Computed values

Cs2TlIrCl6 (Fm-3m) by MACE-MPA-0 (machine-learned potential) -> E_form -1.35 eV atom⁻¹
lithium zinc orthophosphate (LiZnPO4) (I-4) by HSE06 -> cell length a 4.741 Å, lattice parameter c 7.453 Å, ρ 3.316 g cm⁻³, average distance from each atom to its closest neighbor 1.667 Å